HfPtGe (Pnma), neutral Ge vacancy, 24-atom cell / r2SCAN / mean outward relaxation of the nearest neighbours around the defect: -0.137 Å / maximum host-atom displacement: 0.252 Å
intermetallic TaTiMn4Al2 (P4/mmm, No. 123) / PBEsol / magnetization M: 0.6 μ_B/atom